DFT results

- AgF₃Rb₂ in #71: PBEsol ΔEf -2.03 eV atom⁻¹
- FLuSe in #187: rev-vdW-DF2 ΔEf -2.81 eV atom⁻¹